Task: estimate the r2SCAN result for Ba2SrCa7Zn2 in I4mm.
Answer: density of states within about 0.4 eV of the Fermi energy 1.089 states/eV per atom

Q: What does LDA give for Sc3Se2S in Immm (-1% [001] uniaxial strain)?
A: The volume per atom is 18 Å3/atom.